gaseous MnCp(CO)2(N2)⁻, doublet, in loosely held pieces, anion of: dicarbonyl(cyclopentadienyl)(dinitrogen)manganese / ωB97X-D3(BJ) / Hirshfeld charge on Mn: -0.03 e / Hirshfeld atomic spin population of manganese: 1.31
gaseous MnCp(CO)(SMe2), name: carbonyl(cyclopentadienyl)(dimethyl sulfide)manganese / ωB97X-D3(BJ) / Hirshfeld charge on Mn: 0.03 e / charge on the Cp moiety from Hirshfeld population analysis: -0.09 e / CO ligand charge (Hirshfeld): -0.19 e / Hirshfeld charge on the SMe₂ ligand: 0.25 e / Hirshfeld atomic spin population of manganese: 2.02 / Hirshfeld spin population of the cyclopentadienyl (Cp) group: 0.07
gaseous Mn(CF3)(CO)4⁺, doublet, cation of: tetracarbonyl(trifluoromethyl)manganese / ωB97X-D3(BJ) (remark: a ground state's spin is unsure) / Hirshfeld charge on Mn: 0.14 e / sum of Hirshfeld atomic charges over the CF3 group: 0.02 e / lowest CO ligand charge (Hirshfeld): 0.19 e / most positive Hirshfeld charge on a single CO ligand: 0.24 e / Hirshfeld atomic spin population of manganese: 0.98 / Hirshfeld spin population of the trifluoromethyl group: -0.01